Calculated properties

compound  case  method  remark  length of the jump through the saddle point [angstrom]  max net atomic shift over the hop (glass atoms only) [angstrom]  energy barrier for that single jump from its higher-energy side at coarser settings [eV]  single-jump Ea from the more stable side (coarser settings) [eV]
amorphous silicon oxycarbide with 9% C and no H (modelled as Si42C10O64)  one CO2 molecule, at one cell's bottleneck, in a ring of 7 Si and 7 O atoms, centred 2.27 Å from the nearest atom of the undisturbed glass, closest contact C to O 2.43 Å  r2SCAN+rVV10  the glass is a bond-switching model; for the intact gas, which may also react with the glass  2.9  0.2  0.32  0.48
a-C:H (36 at.% H, C96H54)  one Ne atom, at the diffusion bottleneck of one model cell, within a ring of 26 carbon atoms, centred 1.43 Å from the nearest atom of the undistorted glass, with a closest contact of 1.92 Å between Ne and H  r2SCAN+rVV10  the glass is a bond-switching model  6.9  0.1  0.99  1.11
Si28B6P4O75 glass (a borophosphosilicate with Si, B and P in the atomic proportions 14:3:2)  one He atom, in the ring of 5 Si, 1 B, 1 P and 7 O atoms forming one cell's bottleneck, centered 2.16 Å from the closest atom of the undeformed glass, with a closest contact of 2.31 Å between He and O  r2SCAN+rVV10  the glass is a bond-switching model  4.8  0.1  0.15  0.21
amorphous Si4O5N2 network  one He atom, at one supercell's bottleneck, ringed by 8 Si, 3 N and 5 O atoms and centred 1.98 Å from the nearest atom of the empty host, with a closest He–O contact of 2.21 Å  r2SCAN+rVV10  a learned potential made the glass  7.8  0.0  0.46  0.48
amorphous hydrogenated silicon carbide (a-SiC:H) containing 42 at.% hydrogen (Si40C44H60 model)  one CH4 molecule, bottleneck of the migration path in one cell (ring of 10 Si, 10 C), centred 1.29 Å from the nearest unperturbed host atom, with a shortest contact of 1.69 Å between H and H  r2SCAN+rVV10  the glass is a bond-switching model  6.3  0.4  1.96  2.56
amorphous SiN:H network in which H makes up 20% of the atoms (Si44N62H26 cell)  one Xe atom, at one supercell's bottleneck, ringed by 6 Si, 5 N and 1 H atoms and centred 0.79 Å from the nearest atom of the empty host, with a closest Xe–H contact of 2.36 Å  r2SCAN+rVV10  the glass is a bond-switching model; bonds of the glass change  7.4  1.7  2.41  5.40
low-k organosilicate glass (SiCOH) with a 2:3 CH3:Si ratio (Si27C18O45H54 supercell)  one Xe atom, at the limiting aperture of a single model cell, centered 2.39 Å from the closest atom of the undeformed glass, with a nearest contact of 2.91 Å from diffusant Xe to network H  r2SCAN+rVV10  the glass is a bond-switching model  5.7  1.6  0.33  0.64
organosilicate glass (SiCOH) with CH2 as a quarter of its bridges (modelled as Si32C16O48H32)  one He atom, at one cell's bottleneck, in a ring of 8 Si, 2 C and 6 O atoms, centred 2.17 Å from the nearest atom of the undisturbed glass, closest contact He to H 2.20 Å  r2SCAN+rVV10  the glass is a bond-switching model  5.9  0.0  0.23  0.23
B-doped silica glass with B/Si = 4/15 (simulated as Si30B8O72)  one Ar atom, at one supercell's bottleneck, ringed by 7 Si, 1 B and 8 O atoms and centred 1.94 Å from the nearest atom of the empty host, with a closest Ar–O contact of 2.65 Å  r2SCAN+rVV10  the glass is a bond-switching model  5.2  0.3  1.06  1.49
silicon (amorphous, hydrogenated, 10 at.% H, cell formula H12Si108)  one N2 molecule, at the diffusion bottleneck of one model cell, within a ring of 16 silicon atoms, centred 1.34 Å from the nearest atom of the undistorted glass, with a closest contact of 2.07 Å between N and H  r2SCAN+rVV10  a learned potential made the glass; for the intact gas, which may also react with the glass  5.8  0.3  1.41  1.58
amorphous SiO2 with one OH group to six Si (modelled as Si36O75H6)  one Kr atom, at one cell's bottleneck, in a ring of 9 Si and 9 O atoms, centred 2.09 Å from the nearest atom of the undisturbed glass, closest contact Kr to O 2.74 Å  r2SCAN+rVV10  the glass is a bond-switching model  4.7  0.8  0.52  2.06
hydrogenated amorphous silicon carbonitride (SiCN:H) with 21% H (modelled as Si46N32C26H28)  one H2 molecule, at one cell's bottleneck, in a ring of 11 Si, 5 C and 6 N atoms, centred 1.87 Å from the nearest atom of the undisturbed glass, closest contact H to H 1.88 Å  r2SCAN+rVV10  the glass is a bond-switching model; for the intact gas, which may also react with the glass  5.0  0.0  0.31  0.32